{"formula": "RuAl2", "sg": "#139", "case": "neutral antisite Ru on the Al sublattice, 27-atom simulation cell, Al-rich chemical potentials", "xc": "MACE-MPA-0+D3(BJ) (machine-learned potential)", "ΔEf [eV]": 3.91}
{"formula": "SiSn", "sg": "P3m1", "case": "neutral Si-on-Sn antisite (next to 4 Sn), 24-atom cell, Si-rich", "xc": "LDA", "ΔEf [eV]": 0.30}
{"formula": "GaAlAsSb", "sg": "#160", "case": "neutral As interstitial, pure-element reservoirs, 28-atom supercell", "xc": "PW91", "remark": "doubtful: it includes the strain energy of another functional's geometry", "ΔEf [eV]": 2.32}
{"formula": "WSeTe", "case": "neutral vacancy on the W sublattice in a sheet, pure-element reservoirs, 36-atom supercell", "xc": "PBEsol", "ΔEf [eV]": 4.38}
{"formula": "omega-tungsten diboride", "case": "neutral vacancy on the B sublattice (site 3 of 3), 48-atom simulation cell, B-rich chemical potentials", "xc": "PET-OMAD-S (machine-learned potential)", "ΔEf [eV]": 0.06}
{"formula": "Sc2InAlO6", "sg": "#146", "case": "neutral vacancy on the In sublattice, pure-element reservoirs, 40-atom supercell", "xc": "PBE", "ΔEf [eV]": 7.06}
{"formula": "Bi2Pd", "sg": "I4/mmm", "case": "neutral Bi vacancy, 27-atom cell, Pd-rich", "xc": "LDA", "remark": "doubtful: it includes the strain energy of another functional's geometry", "ΔEf [eV]": 0.65}
{"formula": "GeSiC2", "sg": "#160", "case": "neutral vacancy on the Ge sublattice, pure-element reservoirs, 28-atom supercell", "xc": "PBE", "ΔEf [eV]": 4.01}
{"formula": "chloromagnesite (magnesium chloride)", "case": "neutral Mg interstitial, biaxially strained by +2% in the (0001) plane, supercell of 36 atoms, chlorine-rich", "xc": "LDA", "remark": "doubtful: it includes the strain energy of another functional's geometry", "ΔEf [eV]": 8.96}
{"formula": "NiAs-type SnCu", "case": "neutral vacancy on the Sn sublattice, 32-atom simulation cell, Cu-rich chemical potentials", "xc": "PBEsol", "remark": "doubtful", "ΔEf [eV]": 1.83}
{"formula": "CuAuSn", "sg": "I4/mmm", "case": "neutral Au-on-Cu antisite, 30-atom cell, from the pure elements", "xc": "PET-MAD-S 1.6 (machine-learned potential)", "ΔEf [eV]": 0.15}
{"formula": "spinel sodium molybdate", "case": "neutral vacancy on the Mo sublattice, pure-element reservoirs, 28-atom supercell", "xc": "TPSS", "remark": "doubtful: it includes the strain energy of another functional's geometry", "ΔEf [eV]": 16.06}
{"formula": "YAlO3", "sg": "R32", "case": "neutral O vacancy (next to 2 Al and 2 Y), 40-atom cell, from the pure elements", "xc": "SevenNet-l3i5 (machine-learned potential)", "ΔEf [eV]": 6.66}
{"formula": "CdHgTe2", "sg": "#156", "case": "neutral antisite Cd on the Te sublattice (next to 1 Cd and 3 Hg), pure-element reservoirs, 36-atom supercell", "xc": "PBEsol", "remark": "doubtful", "ΔEf [eV]": 1.94}
{"formula": "TiNbCo4", "sg": "#216", "case": "neutral antisite Co on the Ti sublattice, pure-element reservoirs, 24-atom supercell", "xc": "PET-OMat-S (machine-learned potential)", "ΔEf [eV]": 1.07}
{"formula": "W2S3Se", "sg": "#156", "case": "neutral vacancy on the S sublattice (site 1 of 3), pure-element reservoirs, 24-atom supercell", "xc": "r²SCAN+D3(BJ)-ATM+SOC", "remark": "doubtful: it includes the strain energy of another functional's geometry", "ΔEf [eV]": 3.44}
{"formula": "InGaN2", "sg": "P3m1", "case": "neutral In vacancy (site 2 of 3), 36-atom cell, from the pure elements", "xc": "PBEsol", "remark": "doubtful: it includes the strain energy of another functional's geometry", "ΔEf [eV]": 6.58}
{"formula": "SnSi4", "sg": "#8", "case": "neutral vacancy on the Si sublattice (site 7 of 8), 30-atom simulation cell, Si-rich chemical potentials", "xc": "LDA", "remark": "doubtful: it includes the strain energy of another functional's geometry", "ΔEf [eV]": 2.32}
{"formula": "beta-potassium carbonate", "sg": "#15", "case": "neutral vacancy on the O sublattice (site 2 of 2), pure-element reservoirs, 36-atom supercell", "xc": "MACE-MPA-0 (machine-learned potential)", "ΔEf [eV]": 5.10}
{"formula": "InGa4AlP6", "sg": "P1", "case": "neutral Ga-on-P antisite (site 2 of 6), 24-atom cell, from the pure elements", "xc": "PBE", "remark": "doubtful: it includes the strain energy of another functional's geometry", "ΔEf [eV]": 2.74}
{"formula": "Al3V3N8", "sg": "#6", "case": "neutral vacancy on the N sublattice (site 5 of 8), pure-element reservoirs, 28-atom supercell", "xc": "PBEsol", "ΔEf [eV]": 2.64}
{"formula": "Cs4Au6S5", "sg": "P31m", "case": "neutral Cs vacancy (13-fold site), 30-atom cell, from the pure elements", "xc": "PBEsol", "ΔEf [eV]": 3.34}
{"formula": "Li3TlTe3", "sg": "Pm-3m", "case": "neutral Tl vacancy, 28-atom cell, from the pure elements", "xc": "LDA", "remark": "doubtful: it includes the strain energy of another functional's geometry", "ΔEf [eV]": 1.80}
{"formula": "Sn2ZrPtS4Se4", "case": "neutral antisite Sn on the Se sublattice (next to 2 Sn and 1 Zr) in a sheet, pure-element reservoirs, 36-atom supercell", "xc": "r2SCAN", "ΔEf [eV]": 2.45}
{"formula": "Nb3Ga2", "sg": "#127", "case": "neutral vacancy on the Nb sublattice (4-fold site), 30-atom simulation cell, Ga-rich chemical potentials", "xc": "LDA", "remark": "doubtful: it includes the strain energy of another functional's geometry", "ΔEf [eV]": 3.11}
{"formula": "MgZn4SSe4", "sg": "R3m", "case": "neutral Se vacancy (site 3 of 4), 30-atom cell, from the pure elements", "xc": "r2SCAN", "ΔEf [eV]": 3.96}
{"formula": "Ba2ScTaO6", "sg": "P4/mmm", "case": "neutral Sc-on-Ba antisite, 30-atom cell, from the pure elements", "xc": "LDA", "remark": "doubtful: it includes the strain energy of another functional's geometry", "ΔEf [eV]": 1.16}
{"formula": "InAl2Sb3", "sg": "#119", "case": "neutral vacancy on the In sublattice, pure-element reservoirs, 30-atom supercell", "xc": "PET-MAD-S 1.6 (machine-learned potential)", "ΔEf [eV]": 2.61}
{"formula": "L11 PtPd", "sg": "R-3m", "case": "neutral Pt vacancy, 32-atom cell, Pd-rich", "xc": "PBE", "remark": "doubtful: it includes the strain energy of another functional's geometry", "ΔEf [eV]": 1.05}
{"formula": "Mo4Se5S3", "sg": "#1", "case": "neutral antisite Se on the Mo sublattice (site 4 of 4), pure-element reservoirs, 24-atom supercell", "xc": "rVV10", "remark": "doubtful: it includes the strain energy of another functional's geometry", "ΔEf [eV]": 5.53}
{"formula": "ScGa3Al2N6", "sg": "#8", "case": "neutral vacancy on the Ga sublattice (site 3 of 3), pure-element reservoirs, 36-atom supercell", "xc": "PBE", "remark": "doubtful", "ΔEf [eV]": 7.00}
{"formula": "YLuF6", "sg": "#10", "case": "neutral vacancy on the Y sublattice, pure-element reservoirs, 32-atom supercell", "xc": "PBE", "remark": "doubtful: it includes the strain energy of another functional's geometry", "ΔEf [eV]": 18.92}